First-principles data

RPBE on rescaled r2SCAN geometries predicts that Cl trapped at a vacancy of Al in NbAl3 (I4/mmm) (the lowest of the inequivalent Al sites) (remark: not checked against measurements) has a log10 of the vacancies per host atom needed to trap half of the Cl (100 °C) of -54.8, a log10 of the vacancies per host atom needed to trap half of the Cl (400 °C) of -30.5 and a log10 of the vacancies per host atom needed to trap half of the Cl (800 °C) of -19.2.
r2SCAN meta-GGA predicts that Cl trapped at a vacancy of Nb in NbN (P-6m2, hexagonal) (remark: not checked against measurements; the small cell strains the interstitial, raising its energy) has a log10 of the vacancies per host atom needed to trap half of the Cl (100 °C) of -66.4, a log10 of the vacancies per host atom needed to trap half of the Cl (400 °C) of -37.0 and a log10 of the vacancies per host atom needed to trap half of the Cl (800 °C) of -23.4.
PBEsol on rescaled r2SCAN geometries gives Cl trapped at a vacancy in Ti (P6₃/mmc, hexagonal) (remark: not checked against measurements) a log10 of the vacancies per host atom needed to trap half of the Cl (100 °C) of -15.6, a log10 of the vacancies per host atom needed to trap half of the Cl (400 °C) of -9.2 and a log10 of the vacancies per host atom needed to trap half of the Cl (800 °C) of -6.2.
r2SCAN meta-GGA predicts that Cl trapped at a vacancy of Mo in MoN (Pnma, orthorhombic) (remark: not checked against measurements; the small cell strains the interstitial, raising its energy) has a log10 of the vacancies per host atom needed to trap half of the Cl (100 °C) of -29.1, a log10 of the vacancies per host atom needed to trap half of the Cl (400 °C) of -16.3 and a log10 of the vacancies per host atom needed to trap half of the Cl (800 °C) of -10.4.
RPBE on rescaled r2SCAN geometries predicts that Cl trapped at a vacancy of Zr in ZrSi₂ (Cmcm, orthorhombic) (remark: not checked against measurements) has a log10 of the vacancies per host atom needed to trap half of the Cl (100 °C) of -30.3, a log10 of the vacancies per host atom needed to trap half of the Cl (400 °C) of -16.9 and a log10 of the vacancies per host atom needed to trap half of the Cl (800 °C) of -10.7.